Calculated properties

## bare monoclinic HfO2(001), etch step *Hf + *OH + HF(g) → *Hf-F + H2O(g) (HF turning OH into H2O; once the site has reacted with 1 HF), 1.06 nm² cell
HSE06-D3(BJ)//r²SCAN+rVV10 results
remark: not checked against measurements; a better way to the gas may need less; a lower path may exist; the surface is metastable, as it has a lower form
highest overall barrier between any state and a later state, with the desorption step counted: 1.88 eV